DFT results

## SrCoP2O7 (P21/c)
DFT-HSE06 results
calculated band gap: 4.96 eV

## CuCd2GaTe4 (I-42m)
DFT-HSE06 results
calculated band gap: 1.34 eV

## H3B3O6 (Pnma)
DFT-HSE06 results
calculated band gap: 8.24 eV

## CaCo2SiAs (I4mm)
DFT-r2SCAN results
calculated band gap: 0.00 eV

## GaGeSe (R-3m)
GW (G₀W₀@r2SCAN) results
calculated band gap: 1.16 eV

## Li2NpGeSe4 (P2/m)
DFT-r2SCAN results
calculated band gap: 0.47 eV

## Rb2Pb2Te3 (C2/c)
r2SCAN+rVV10 results
calculated band gap: 0.87 eV

## Rb3GdF6 (C2)
DFT-HSE06 results
calculated band gap: 7.89 eV

## zirconium(IV) oxide (ZrO2) (Pnma)
DFT-HSE06 results
calculated band gap: 5.52 eV
experiment: ZrO2 (phase not stated): band gap = 5.8 eV (gate oxide)

## BiMgO3 (P21/c)
GW (G₀W₀@r2SCAN) results
calculated band gap: 2.64 eV

## SrAgCu2F8 (I-4)
DFT-HSE06 results
calculated band gap: 0.24 eV

## Li2(UO2)3(P2O7)2 (P-1)
DFT-HSE06 results
calculated band gap: 4.60 eV